We ran RPBE on r2SCAN geometries on Cu on Hf's site in HfB2 in P6/mmm (rich limits set by the pure elements or spontaneous vacancies, ignoring other compounds) (remark: not checked against measurements; may not be converged with the cell's size) and found that its solution energy of Cu under Hf-rich conditions, relative to bulk Cu is 4.52 eV and its solution energy of Cu under B-rich conditions, relative to bulk Cu is 1.59 eV.
We ran r2SCAN meta-GGA on the fluorine interstitial in WN in No. 221 (lowest-energy site, F kicks out N and occupies its site, F coordinated by 4 W and 1 N, host N displaced off-lattice, F referenced to gas-phase F$_2$) (remark: not checked against measurements; the lowest interstitial has a host atom off its site, which may take a high barrier to reach; in the undisturbed crystal it would dissolve less, bind to vacancies much more strongly and perhaps move faster) and found that its E$_{sol}$ (no ZPE) is -1.20 eV and its ZPE-corrected solution energy is -1.17 eV.
We ran optB86b-vdW on r2SCAN geometries on a cobalt atom occupying a nitrogen lattice site in HfN in No. 225 (rich limits from the elemental reference phases or the onset of spontaneous vacancy formation, neglecting secondary compound phases) (remark: not checked against measurements) and found that its solution energy of Co under Hf-rich conditions, relative to bulk Co is 1.72 eV and its solution energy of Co under N-rich conditions, relative to bulk Co is 3.37 eV.
We ran r2SCAN+rVV10 on rescaled r2SCAN geometries on O trapped at a vacancy of Al in PtAl2 in Fm-3m (O next to 3 Al, one Pt atom moved from its own site to a site of Al, including the vacancy's formation, O taken from H2O with release of H2, removed Al referred to the pure element) (remark: not checked against measurements) and found that its E$_{sol}$ (no ZPE) is 2.19 eV and its solution energy including r2SCAN zero-point energy is 1.96 eV.
When B bound to the Al vacancy in RuAl in No. 221 (8 Ru and 6 Al around B, counting Al vacancy formation relative to pure Al, B supplied by B$_2$H$_6$ with loss of H$_2$) is calculated with r2SCAN meta-GGA (remark: not checked against measurements), the E$_{sol}$ (no ZPE) is 2.35 eV and the ZPE-corrected solution energy is 1.95 eV.
We ran r2SCAN meta-GGA on the chlorine interstitial in TiSi$_2$ in No. 70 (energetically most favorable site, Cl dislodges Si and takes its place, 5 Ti and 10 Si around Cl, host Si moved off regular sites, for HCl decomposing to dissolved Cl and free H$_2$) (remark: not checked against measurements) and found that its E$_{sol}$ (no ZPE) is 4.36 eV and its ZPE-corrected solution energy is 4.35 eV.
When interstitial Cu in TaSi2 in P6222 is calculated with RPBE on r2SCAN geometries (remark: not checked against measurements), the solution energy of Cu relative to bulk Cu is 2.60 eV.
We ran r2SCAN meta-GGA on a tungsten atom occupying an aluminum lattice site in NiAl in No. 221 (rich limits from the elemental reference phases or the onset of spontaneous vacancy formation, neglecting secondary compound phases) (remark: not checked against measurements) and found that its solution energy of W under Ni-rich conditions, relative to bulk W is 1.14 eV and its solution energy of W under Al-rich conditions, relative to bulk W is 2.20 eV.
When B bound to the Ru vacancy in RuSi in No. 221 (B next to 2 Si and 4 Ru, host Si displaced off the lattice sites, including the vacancy's formation, B taken from B2H6 with release of H2, removed Ru referred to the pure element) is calculated with RPBE on rescaled r2SCAN geometries (remark: not checked against measurements), the E$_{sol}$ (no ZPE) is 3.87 eV and the solution energy including r2SCAN zero-point energy is 3.57 eV.
When an extra Ru atom in borophosphosilicate glass with 3 B and 2 P per 14 Si (q = 0, ensemble mean over amorphous models, lowest-energy site in each) is calculated with r2SCAN meta-GGA (remark: not checked against measurements; the glass is a bond-switching model), the solution energy relative to bulk Ru is 4.15 eV and the E$_{sol}$ (ref. free Ru atom) is -2.12 eV.
When W on Si's site in NiSi in Pnma (rich limits set by the pure elements or spontaneous vacancies, ignoring other compounds) is calculated with PBEsol on r2SCAN geometries (remark: not checked against measurements), the solution energy of W under Ni-rich conditions, relative to bulk W is 2.12 eV and the solution energy of W under Si-rich conditions, relative to bulk W is 3.30 eV.
We ran optB86b-vdW on r2SCAN geometries on Ag on N's site in ZrN in Fm-3m (remark: not checked against measurements) and found that its dissolution energy of Ag with bulk Ag and N$_2$ as reference states is 8.08 eV.
When one Ne atom in amorphous SiOCN with 11 at.% H (Si$_{40}$O$_{40}$N$_{18}$C$_{10}$H$_{14}$ model) (most stable site in a single supercell, center 2.65 Å from the nearest unperturbed host atom, shortest guest–host distance d(Ne–H) = 2.65 Å) is calculated with r2SCAN+rVV10 (remark: not checked against measurements; the glass is a bond-switching model), the gas insertion energy E$_{ins}$ (w.r.t. the free gas, negative for binding) is -0.14 eV and the ΔZPE of dissolution is 0.01 eV.
We ran PBEsol on r2SCAN geometries on ruthenium at a substitutional site in Zr in No. 194 (remark: not checked against measurements) and found that its solution energy of Ru relative to bulk Ru is 0.22 eV.
We ran r2SCAN meta-GGA on interstitially incorporated Sn in amorphous Cu$_{50}$Ta$_{50}$ (relaxed from the largest voids, site-averaged) (remark: not checked against measurements; a learned potential made the glass) and found that its solution energy relative to bulk Sn is 0.53 eV.
When the cobalt interstitial in MoP in No. 187 is calculated with optB86b-vdW on r2SCAN geometries (remark: not checked against measurements), the solution energy of Co relative to bulk Co is 2.31 eV.
We ran PBE0-D3(BJ) on r2SCAN+rVV10 geometries on one H2O molecule in SiO$_2$ (amorphous) (most stable site in a single supercell, center 1.93 Å from the nearest unperturbed host atom, shortest guest–host distance d(H–O) = 1.65 Å) (remark: not checked against measurements; a learned potential made the glass) and found that its gas insertion energy E$_{ins}$ (w.r.t. the free gas, negative for binding) is -0.43 eV.
We ran PBE0-D3(BJ) on r2SCAN+rVV10 geometries on one H2 molecule in a-SiCN:H (21 at.% H, Si$_{46}$N$_{32}$C$_{26}$H$_{28}$) (lowest-energy solute site in one amorphous cell, centred 2.34 Å from the nearest atom of the solute-free host, minimum solute–host separation r(H–H) = 2.17 Å) (remark: not checked against measurements; the glass is a bond-switching model; for the intact gas, which may also react with the glass) and found that its gas insertion energy E$_{ins}$ (w.r.t. the free gas, negative for binding) is -0.14 eV.
We ran rev-vdW-DF2 on r2SCAN+rVV10 geometries on one HF molecule in amorphous SiBCN with 8 at.% H (Si$_{28}$B$_{24}$N$_{54}$C$_8$H$_{10}$ model) (most stable site in a single supercell, center 2.51 Å from the nearest unperturbed host atom, shortest guest–host distance d(H–N) = 1.53 Å) (remark: not checked against measurements; the glass is a bond-switching model; for the intact gas, which may also react with the glass) and found that its gas insertion energy E$_{ins}$ (w.r.t. the free gas, negative for binding) is -0.84 eV.
When a ruthenium atom occupying a cobalt lattice site in CoSi$_2$ in No. 225 is calculated with optB86b-vdW on r2SCAN geometries (remark: not checked against measurements), the heat of solution of ruthenium (references: bulk Ru and bulk Co) is 0.93 eV.
When one Xe atom in Si$_4$O$_5$N$_2$ (amorphous) (most stable site in a single supercell, center 2.83 Å from the nearest unperturbed host atom, shortest guest–host distance d(Xe–O) = 3.00 Å) is calculated with r2SCAN on r2SCAN+rVV10 geometries (remark: not checked against measurements; a learned potential made the glass), the gas insertion energy E$_{ins}$ (w.r.t. the free gas, negative for binding) is 0.82 eV.
We ran HSE06 on r2SCAN geometries on interstitially incorporated Zn in amorphous SiO$_2$ (q = 0, ensemble mean over amorphous models, lowest-energy site in each) (remark: not checked against measurements; a learned potential made the glass) and found that its E$_{sol}$ (ref. free Zn atom) is 0.09 eV.
When vacancy-trapped boron in Rh in No. 225 (relative to the vacancy-free host, B adjacent to 5 Rh, B$_2$H$_6$ as B source and H$_2$ as by-product) is calculated with r2SCAN meta-GGA (remark: not checked against measurements), the E$_{sol}$ (no ZPE) is 1.13 eV and the ZPE-corrected solution energy is 0.77 eV.
When one Al interstitial in carbon-doped oxide (SiCOH) with one in four bridges being CH$_2$ (in charge state +1, E$_F$ = (E$_{VBM}$ + E$_{CBM}$)/2, averaged over the most favourable site per cell) is calculated with DD-PBE0 on r2SCAN geometries (remark: not checked against measurements; the glass is a bond-switching model), the E$_{sol}$ (ref. free Al atom) is -2.84 eV.